Computed values

| compound | space group | case | theory | remark | result |
|---|---|---|---|---|---|
| W-Nb-Rh compound WNb₂Rh₃ | P4/mmm | - | hybrid DFT (HSE06) | - | volume 15.1 Å³/atom |
| Cs2AgTaSe4 | Fddd | - | DFT (r2SCAN) | - | formation energy -1.15 eV/atom |
| Al3P2As | Imm2 | +1.5% biaxial strain in the (100) plane, other dimensions held | DFT-PBEsol | - | energy relative to the unstrained cell 5.645 meV/atom; mean in-plane stress, positive in tension 2.785 GPa |
| HfV₂Si₆ (hafnium vanadium silicide) | C222 | - | DFT (r2SCAN) | - | density of states within about 0.2 eV of the Fermi level 0.283 states/eV per atom |
| Zn3Se2Te | Pmm2 | - | DFT (LDA) | - | formation energy -0.58 eV/atom |
| Mg-Rh-In compound Mg₂Rh₃In | Cmmm | -0.75% uniaxial strain along [100] | PET-OMat-S (machine-learned potential) | without LO-TO splitting | highest zone-center phonon frequency 292 cm-1 |
| Ta2W2CN3 | P3m1 | - | PBEsol+SOC | - | computed band gap 0.00 eV |
| SrSn₅Te₆ (strontium tin telluride) | C2/m | - | hybrid DFT (HSE06) | - | formation energy -0.53 eV/atom |
| Cu-Al compound Cu₃Al | Immm | on the lattice of Au3Al | HISS | - | computed band gap 0.00 eV |
| Mo-Rh-Zn compound MoRh₂Zn | P4/mmm | - | LDA (VWN) | - | density of states within about 0.2 eV of the Fermi level 0.587 states/eV per atom; mean Fermi velocity 5.611 10⁵ m/s |
| Ca₂Sb₂O₇ | C2/m | - | MACE-MPA-0+D3(BJ) (machine-learned potential) | - | formation energy -2.24 eV/atom |
| Mg2Pt5Cu | I4/mmm | - | r2SCAN+SOC | - | volume 14.8 Å³/atom |